DFT results

DFT (r2SCAN) run on molybdenum (Im-3m), Si-N pair (Si on Mo's site and interstitial N), 108-site supercell, pair separation 3.53 Å, 2 common host neighbors, N coordinated by 6 Mo (remark: not checked against measurements; the interaction reaches far, so further shells and periodic images may matter) finished: binding energy (positive for attraction) = 0.105 eV
DFT (r2SCAN) run on elemental ruthenium (P63/mmc), Cu-F pair (Cu on Ru's site and F off-centre on a vacant Ru site), 96-site cell, d_pair = 3.57 Å, site-to-site distance 4.27 Å, 3 host neighbors in common, CN(F–Ru) = 3 (remark: this method missed its lab check on indium's pairs in Cu and Ag; may include binding to the vacancy beside F) finished: binding energy (positive for attraction) = 0.031 eV